{"formula": "gaseous InH2(NMe2)", "case": "name: (dimethylamido)dihydridoindium", "xc": "G0W0@ωB97X-D3(BJ)//ωB97X-D3(BJ)", "remark": "not checked against measurements", "binding energy of occupied level 2 (counted from the highest, with levels of like energy grouped) [eV]": 10.7, "binding energy of occupied level 3 (counted from the highest, with levels of like energy grouped) [eV]": 10.8, "binding energy of occupied level 4 (counted from the highest, with levels of like energy grouped) [eV]": 12.9, "binding energy of occupied level 5 (counted from the highest, with levels of like energy grouped) [eV]": 13.6, "binding energy of occupied level 6 (counted from the highest, with levels of like energy grouped) [eV]": 13.7, "binding energy of occupied level 7 (counted from the highest, with levels of like energy grouped) [eV]": 14.9}
{"formula": "restructured a-SiO2 with F after adsorption of 4.1 HF molecules per nm²", "case": "removal of one surface atom as H2O(g), A = 1.45 nm² per surface cell", "xc": "r²SCAN+rVV10", "remark": "not checked against measurements; a rebuilt layer, which a real surface needn't reach; an upper bound; one patch of a glass that a learned potential made", "removal energy (at the easiest site found, with any ligands taken from the surface) [eV]": 0.82}
{"formula": "AlGa3P4", "sg": "P-43m", "case": "Pt substitutional on Al, ordered phase of the alloy", "xc": "hybrid DFT (HSE06)", "remark": "a charge may not be stable", "lowest stable charge [e]": -3}
{"formula": "ligand-exchange intermediate for MoF5(g) + AlI3(g) → MoF4I(g) + AlFI2(g)", "case": "doublet, before the old bond breaks but after the new one forms", "xc": "PBE0-D3(BJ)//ωB97X-D3(BJ)", "remark": "not checked against measurements", "enthalpy at 298 K relative to the separated reactants [kJ/mol]": -134.3}
{"formula": "amorphous InZnO_x (In/Zn = 1/3)", "case": "Zn atom (bonded to 4 O; 3.96 Å from the defect) at an O vacancy (charge 0; the missing O was bonded to 3 In and 1 Zn; nearest metals In at 1.8 Å, In at 2.0 Å, Zn at 2.5 Å, In at 2.7 Å and In at 3.5 Å)", "xc": "LAK on r²SCAN geometries", "remark": "such values missed their lab check; a learned potential made the glass; it may ionize in a larger cell; the sign means little, as η is near 1", "quadrupole coupling C_Q of ⁶⁷Zn [MHz]": 23.3}
{"formula": "Si-terminated hexagonal MoSi2(10-11) with one Mo atom 2.4 Å below the surface replaced by Nb", "xc": "RPBE on rescaled rev-vdW-DF2 geometries", "remark": "the same calculation in rev-vdW-DF2 missed its lab check on pure metals", "substitution energy (Nb taken from solid Nb, Mo returned to solid Mo) [eV]": 0.05, "segregation energy (from the like site 4.6 Å deep, negative if this site is favored) [eV]": 0.20}
{"formula": "initially clean W(110) after adsorption of 1.2 Br atoms per nm²", "case": "removal of one surface atom as W(g), A = 0.85 nm² per surface cell", "xc": "r²SCAN+rVV10", "remark": "not checked against measurements; an upper bound", "removal energy (at the easiest site found, with any ligands taken from the surface) [eV]": 9.88}
{"formula": "cubic diamond (carbon)", "case": "Hf substitutional, net magnetization 0 μB (q = 0), 1 μB (q = -1)", "xc": "DFT (r2SCAN)", "remark": "one charge would lose its carrier to a band; such barriers missed their lab check, and real ones can be far lower", "classical capture barrier from the configuration-coordinate curves (electron capture at charge 0) [eV]": 0.10}
{"formula": "aqueous reaction in which the HO2⁻ anion oxidizes the germanium–tin bond of the GeSn model cluster GeF3-SnH3", "case": "with 3 extra water molecules treated explicitly, 1 mol L⁻¹ etchant, oxidation via a multistep mechanism", "xc": "ωB97M-V/SMD//B3LYP-D4", "remark": "this method missed its lab check; no saddle was found, so a constrained structure stands in for it; in ωB97M-V/SMD it lies below a neighboring minimum, so is no barrier from that side", "Gibbs energy of the first transition state relative to the separated reactants (Ge-O forms, 25 °C) [kJ/mol]": 50.8}
{"formula": "trimolybdenum silicide", "sg": "Pm-3n", "case": "V_Si–P complex, P in 12-fold Mo coordination", "xc": "PBEsol on rescaled r²SCAN geometries", "remark": "not checked against measurements", "binding energy of interstitial P to the vacancy (positive if they attract, without zero-point energy) [eV]": 8.62, "binding energy of interstitial P to the vacancy (positive if they attract, with zero-point energy from r2SCAN) [eV]": 8.65}
{"formula": "amorphous In-Ga oxide (In:Ga = 1:2)", "case": "O atom (bonded to 3 Ga at 1.87 to 1.93 Å), defect-free, quenched sample 3", "xc": "LAK on r²SCAN geometries", "remark": "such values missed their lab check; a learned potential made the glass", "quadrupole coupling C_Q of ¹⁷O [MHz]": 5.26}
{"formula": "V_O defect in the vicinity of the interface between HfO2/SiO2 and Si0.5Ge0.5(001) coherently strained to Si", "case": "0.3 Å into the Si0.5Ge0.5 from interface 1, the upper (001) face of Si0.5Ge0.5 against SiO2, total charge 0, reaction: Si-Si + H2O → Si-OH + H-Si", "xc": "hybrid DFT (HSE06)", "remark": "one path at one site in one model; not checked against measurements", "reverse barrier [eV]": 1.62}